Computed values

Compound & Symmetry & Functional & Result \\
\hline
CsBa4Ag4 & Pmmn & r2SCAN+rVV10 & crystal density 4.90 g/cc; decomposition energy (negative if stable) 28 meV atom⁻¹; cohesive energy Ec 2.67 eV atom⁻¹; electronic density of states at the Fermi level N(EF) 0.74 per eV per atom \\
Fe4SiAs2 & I4/mcm & DFT-r2SCAN & crystal density 7.12 g/cc; cohesive energy Ec 4.16 eV atom⁻¹; electronic density of states at the Fermi level N(EF) 0.69 per eV per atom \\